1. oxygen vacancy with an added hydrogen atom near the interface of monoclinic HfO2(001) deposited on amorphous SiO2, 0.2 Å from interface 1 in m-HfO2: HSE06 (remark: one site in one model; the defect moves or rebonds away from this site; its depth differs with its charge) net spin moment (charge state +1) 0.00 μB, length of the H atom's shortest bond, to Si (charge state +1) 1.471 Å, intrinsic atomic orbital (IAO) charge of the H atom (charge state +1) -0.18 e